{"compound": "LiCuIn₂Se₄", "space_group": "#82", "method": "r2SCAN", "minimum anti-site pair energy [eV]": -0.02}
{"compound": "SrSb₂", "space_group": "#11", "method": "r2SCAN+rVV10", "minimum anti-site pair energy [eV]": 2.37}
{"compound": "Mn₃Co₄Ga", "space_group": "#44", "system": "elements: metals", "method": "r2SCAN", "minimum anti-site pair energy [eV]": -1.09}
{"compound": "NaMgP", "space_group": "P4/nmm", "system": "elements: metals", "method": "r2SCAN", "minimum anti-site pair energy [eV]": 1.64}